Calculated properties

DFT-HSE06 run on monoclinic Ga2O3, Tc replacing Ga, charge +3, spin 1/2, on the Ga site with 4 O at a mean 1.84 Å, about Cs symmetry, nucleus: O with 1 Tc at 1.75 Å and 1 Ga at 2.18 Å, 1.75 Å from the atom with the most spin finished: principal component of A(¹⁷O) with the smallest absolute value = 9.12 MHz, intermediate-magnitude principal value of the ¹⁷O hyperfine tensor = 9.60 MHz, principal component of A(¹⁷O) with the largest absolute value = -27.9 MHz, core-polarisation term of the isotropic ¹⁷O HFCC = 5.88 MHz
DFT-r2SCAN run on glassy In₂O₃, O atom (bonded to 4 In; to 3 In without the defect; 3.33 Å from the defect) at an O vacancy (charge +2; the missing O was bonded to 3 In; nearest metals In at 2.2 Å, In at 2.3 Å, In at 2.4 Å, In at 3.1 Å and In at 3.2 Å) (remark: not checked against measurements; a learned potential made the glass; without the cell's charged background, about 0.2 eV higher per unit of positive charge; with the core hole its sign may differ) finished: initial-state O 1s core-level binding energy shift relative to the O average in the defect-free film = 0.16 eV, O 1s binding energy shift without final-state effects, relative to the same atom in the absence of the defect = 0.13 eV
DFT-r2SCAN run on Hf at the coincidence interface of Rh(111) with Ti-terminated TiN(111), one solute atom per 1.00 nm², matched at 16:13 surface cells, rotated by 13.9°, TiN strained by -0.4% and -0.4% (remark: not checked against measurements; an idealized interface, with no sites tried inside the TiN; the conductor would break within itself first) finished: free-surface segregation energy of a solute from a substitutional site in bulk Rh to the TiN fracture surface (negative if bound) = 3.81 eV
DFT-HSE06 run on wurtzite AlN (P63mc), Zr on Al's site, charge 0, spin 1/2, about Cs symmetry, nucleus: Al with 4 N at 1.85 to 1.90 Å, 3.25 Å from the atom with the most spin, mean of 2 alike (remark: the isotropic part lacks core polarization) finished: smallest-magnitude principal component of A(²⁷Al) = 4.05 MHz, intermediate-magnitude principal component of A(²⁷Al) = 5.11 MHz, largest-magnitude principal component of A(²⁷Al) = 6.77 MHz
HSE06 on r2SCAN geometries run on amorphous GaZnO_x (Ga/Zn = 1/2), H atom (neighbours Zn at 1.56 Å (which has 2 O); nearest O at 2.84 and 3.00 Å) at an O vacancy with one H 2.6 Å away (charge -1; as H on metal; the missing O was bonded to 4 Zn; the metals nearest to the vacant site are Zn at 1.5 Å, Zn at 1.6 Å, Zn at 1.8 Å, Zn at 2.1 Å and Zn at 3.5 Å) (remark: such values missed their lab check, which had only other elements; a learned potential made the glass; metals trap two of the electrons, and in HSE06 such forms are almost never as stable as charge +1) finished: NQCC C_Q for ²H = 0.068 MHz, electric field gradient asymmetry parameter = 0.01
DFT-HSE06 run on 4H-CSi (P6₃mc), (Mg_Si + O_C) complex, 4H polytype, charge -1, spin 1/2, on the hexagonal site of C and the quasi-cubic site of Si, about Cs symmetry, nucleus: C with 4 Si at 1.88 to 1.90 Å, 3.57 Å from the atom with the most spin finished: ¹³C hyperfine A-tensor eigenvalue closest to zero = 14.3 MHz, intermediate-magnitude principal value of the ¹³C hyperfine tensor = 14.4 MHz, A(¹³C) principal value (largest in magnitude) = 15.2 MHz, core spin-polarisation contribution to the ¹³C Fermi contact term = 0.43 MHz
RPBE run on diffusion of tungsten in bulk copper (remark: the same calculation in r2SCAN missed its lab check) finished: activation energy for migration of the W–vacancy pair on Cu sites = 1.14 eV
LAK run on C on O's site in a stack of amorphous HfO2 between TiN(001) electrodes, 2.3 Å from the electrode's outer plane at interface 1, at a site bonded to 2 Hf + 1 Ti, 8.6×10¹³ per cm² (remark: one site in one model; includes another atom's leaving its site; includes a wider rearrangement of the stack; not checked against measurements) finished: formation energy at the electrode Fermi level, referenced to graphite and molecular O₂ = 4.81 eV
RPBE//r2SCAN+rVV10 run on otherwise clean GaSb(110), reaction AsH2* + H* → AsH* + H2(g) (elimination from an adsorbed fragment; the group's H leaves with the other site's H) at two bonded surface atoms (Ga-AsH2 and Sb-H), 1.58 nm² cell (remark: not checked against measurements) finished: energy of reaction to the separated products, best of the sites examined = 0.03 eV
DFT-HSE06 run on Al₈As₇Sb (F-43m), Mgᵢ, ordered phase of the alloy (remark: a lower state may be missing; the guest may have taken a host atom's site; this method missed its lab check) finished: E(2+/0) - E_VBM = 1.36 eV, E_CBM - E(2+/0) = 0.30 eV
r2SCAN on HSE06 geometries run on corundum (Al₂O₃), (C_Al + Mg_Al) complex, charge +3, spin 3/2, about C1 symmetry, nucleus: O with 3 Al at 1.87 to 2.01 Å, 2.75 Å from the atom with the most spin (remark: the ground state is unsure) finished: ¹⁷O quadrupole coupling constant = -9.39 MHz, Voronoi spin population of the atom = 0.649 electrons
HSE06 on r2SCAN geometries run on amorphous indium gallium zinc oxide with an atomic ratio of In:Ga:Zn = 5:1:6, In atom (with a share of the trapped electrons; neighbours O at 2.08, 2.16 and 2.55 Å; nearest metal Zn at 2.50 Å; 3.32 Å from the defect) at an O vacancy holding one H (charge -1; as H on metal; the missing O was bonded to 3 In and 1 Zn; nearest metals Zn at 1.7 Å, In at 1.9 Å, In at 2.7 Å, Zn at 3.1 Å and In at 3.2 Å) (remark: such values missed their lab check, which had only other elements; a learned potential made the glass; metals trap two of the electrons, and in HSE06 such forms are almost never as stable as charge +1) finished: ¹¹⁵In NMR quadrupolar coupling parameter C_Q = -594 MHz, electric field gradient asymmetry parameter = 0.58
DFT-PBEsol run on diffusion of B interstitials along the Σ5 (210) symmetric tilt boundary with [001] tilt axis in CsCl-type RuAl (remark: not checked against measurements) finished: segregation energy of the defect from the RuAl lattice interior (negative = trapped at the boundary) = -1.34 eV
LC-ωPBE-D3(BJ)/SMD//B3LYP-D4 run on H₃PO₄-mediated Ta–O bond scission in the Ta₂O₅ model cluster TaO(OH)₂-OTaO(OH)₂ in water, no further explicit waters, etchant at 1 mol/L, an alternative to the lowest path found, a path on which the metal first binds the new group (remark: this method missed its lab check; the metal has fewer neighbors than in many solids, so may react far more easily than its film; the metal may hold too few waters; ωB97M-V's barriers on metals are below measured ones; forms with a further bridge, which can be much lower, were left out) finished: free energy of activation ΔG_act (25 °C, max. rise from reactants or any prior minimum) = 80.4 kJ/mol
DFT-r2SCAN run on SiO₂ on Si₀.₇₅Ge₀.₂₅(001) coherently strained to Si, Si dangling bond (backed by two Si and one Ge, a model of the Pb1 centre) with added NH2 near the interface, 1.0 angstroms inside the Si₀.₇₅Ge₀.₂₅ from interface 1 (remark: one site in one model; the site was built around H, so may be tight; a lower structure may be missing; the passivant also bonds to other atoms; its depth differs with its charge; not checked against measurements) finished: energy of the passivation reaction with N₂ and H₂ molecules as atom reservoirs, Fermi level at the mid-gap of Si₀.₇₅Ge₀.₂₅, exothermic < 0 = -2.18 eV, passivation energy E_pass (NH₃ in, 1/2 H₂ out, negative = exothermic) at midgap Fermi level of Si₀.₇₅Ge₀.₂₅ = -1.19 eV
CCSD(T)//ωB97X-D3(BJ) run on the gas-phase dissociative ionization e⁻ + SiPhF3 → SiPhF2 + F⁺ + 2 e⁻ (remark: not checked against measurements) finished: thermochemical onset at 0 K = 24.39 eV